* orthorhombic HfTaCN in Pmma, No. 51: PET-MAD-S 1.6 (machine-learned potential) ΔH$_f$ -1.16 eV/atom
* tetragonal Mn$_2$OsAl$_3$ in P4/mmm, No. 123: DFT (PBEsol) ΔH$_f$ -0.25 eV/atom
* tetragonal HfZr$_3$Ta$_4$N$_4$ in I4mm, No. 107: r²SCAN+SOC ΔH$_f$ -1.26 eV/atom
* rhombohedral LiAsSe$_2$ in R3m, No. 160: DFT-LDA ΔH$_f$ -0.52 eV/atom
* rhombohedral HgAl$_2$Se$_2$ in R-3m, No. 166: PET-OMAD-S (machine-learned potential) (remark: doubtful: it relaxed to a cell whose proportions differ from the given one's by over 8%) ΔH$_f$ -0.48 eV/atom
* Cd2GeS4 in I-42m: MACE-MPA-0 (machine-learned potential) ΔH$_f$ -0.51 eV/atom
* Ta8Ir in I4/mmm: HSE06 hybrid DFT ΔH$_f$ -0.25 eV/atom
* orthorhombic AgNiCu$_2$ in Pmm2, No. 25: PET-OMat-S (machine-learned potential) ΔH$_f$ 0.11 eV/atom
* tetragonal NbRu$_5$Al$_4$ in P4/mmm, No. 123: HSE06 hybrid DFT ΔH$_f$ -0.82 eV/atom
* Zr4Rh4BiSb3 in P-43m: DFT (PBEsol) ΔH$_f$ -0.95 eV/atom
* cubic BaSrMgMoO$_6$ in F-43m, No. 216: DFT (PBEsol) ΔH$_f$ -2.73 eV/atom
* rhombohedral NaLiSn$_2$Br$_6$ in R3, No. 146: DFT (PBEsol) ΔH$_f$ -1.20 eV/atom